First-principles data

MgZrPtAg in F-43m | r²SCAN+SOC | formation energy per atom -0.60 eV atom⁻¹
B4N3As in P3m1, no. 156, -1.2% biaxial strain in the (0001) plane | PET-MAD-S 1.6 (machine-learned potential) | strain energy per atom 2.712 meV per atom | average in-plane stress (tensile positive) -4.741 GPa
A15 elemental iron in Pm-3n, no. 223, +2.4% biaxial strain in the (001) plane, other dimensions held | mTASK | net spin moment 2.92 Bohr magnetons per atom; vs observed: unstrained Fe (α, bcc, Im-3m): saturation moment per atom 2.216 μB
ordered Mg0.5Zn0.5ThN2 in Pmm2, no. 25 | HSE06 (remark: without LO-TO splitting) | highest optical phonon frequency at Γ 594 cm^-1
Zr3Pt3GeSi2 in Imm2, no. 44 | optB88-vdW (remark: doubtful) | average electron effective mass 1.15 m_0
TaW4Ti in Cmm2, no. 35 | r²SCAN | ρ 16.36 g/cm^3 | avg. NN distance rNN 2.738 Å | cell parameter a 3.183 Å | unit-cell edge length b 4.524 Å | c 13.59 Å | mean Ti-site bond distance (CN = 8) 2.789 Å
HfWSi2C4 in P3m1 | r²SCAN (remark: without LO-TO splitting) | highest optical phonon frequency at Γ 766 cm^-1
CoCuSn2 in P-3m1, no. 164 | HSE03+SOC | volume 17.6 Å^3/atom
InAl2As3 in Imm2, no. 44 | PBEsol (remark: without LO-TO splitting) | highest optical phonon frequency at Γ 351 cm^-1
Rb3K3TeS2Se3 in R3, no. 146 | PBEsol (remark: doubtful) | εs 6.7
FeNi2MgN in P4/mmm, no. 123 | r²SCAN | volume 11.2 Å^3/atom
AgPt2Si in C2/m | HSE06 (remark: doubtful: it includes the strain energy of another functional's geometry) | formation energy per atom -0.38 eV atom⁻¹
ordered Zr0.5Ti0.5SSe in P3m1, no. 156 | rVV10 (remark: without LO-TO splitting) | highest optical phonon frequency at Γ 328 cm^-1
Hf2Pd3Ag in P4mm, no. 99, +1% uniaxial strain along [001] | HSEsol+SOC | volume 16.8 Å^3/atom
chromatite (calcium chromate(VI)) | PBEsol+U | theoretical band gap 2.40 eV
WRh2Al in I4/mmm, no. 139 | PBEsol | product of resistivity and electron mean free path, averaged over directions 8.101 10⁻¹⁶ Ω m² | in-plane ρλ product 7.567 10⁻¹⁶ Ω m² | ρλ along the c-axis 9.432 10⁻¹⁶ Ω m² | VRH Poisson's ratio 0.354 | polycrystalline longitudinal sound velocity 5.510 km s⁻¹ | polycrystalline transverse sound velocity 2.622 km s⁻¹
Ag2CdTiS2Se2 in Fmm2 | HSE06 | volume 25.2 Å^3/atom
TiZr2S2Se4 in C2/m, no. 12 | HSE06+D3(BJ) | theoretical band gap 0.85 eV
YLuPBiO8 in I-4m2, no. 119 | LDA (remark: doubtful) | hole effective mass mh* harmonically averaged over directions 5.721 m_0
La2Ni8PtSi in Immm, no. 71 | optB88-vdW | theoretical band gap 0.00 eV
CsLiS in P63/mmc, no. 194 | PBEsol | lowest optical phonon frequency at Γ (imaginary shown as negative) 45.21 cm^-1 | ⟨ε∞⟩ 4.038 | mean κ_lat (T = 300 K) 2.353 W m⁻¹ K⁻¹ | in-plane (⊥ c) lattice thermal conductivity at 300 K 2.616 W m⁻¹ K⁻¹ | lattice thermal conductivity in the c direction at 300 K 1.826 W m⁻¹ K⁻¹ | average lattice thermal conductivity of the isotopically pure crystal at 300 K 2.387 W m⁻¹ K⁻¹
ScGaN2 in P4mm, on the lattice of ScAlN2 | M06-SX | theoretical lowest direct bandgap 1.716 eV
CrAl3 in I4/mmm | HISS (remark: not the ground state) | D(E) averaged from about 0.2 eV below to about 0.2 eV above EF 0.315 states/eV per atom | DOS spin polarization near EF -1.15 % | largest on-site spin moment 3.494 μ_B
HfAgZn2 in F-43m, no. 216 | HSE06 | lowest optical phonon frequency at Γ (imaginary shown as negative) 126.9 cm^-1